Simulation summary

With PBE, we obtain for SnSi5 in P3m1 (remark: doubtful: the gap is so narrow that the bands may be crossed or inverted) a calculated smallest direct gap of 0.401 eV.
Calculations on the (11-20) surface of NaBiF4 in R-3m (4.1 Å film) with PBEsol+D3(BJ) yield a calculated smallest direct gap of 4.264 eV.
Calculations on the ordered Cd$_{0.5}$Zn$_{0.5}$O(11-20) surface in P3m1 (13.5 Å film) with PBEsol0 yield a calculated smallest direct gap of 2.558 eV.
With HSE06, we obtain for the (11-20) surface of HgCdSTe in P3m1 (8.7 Å film) a calculated smallest direct gap of 1.883 eV.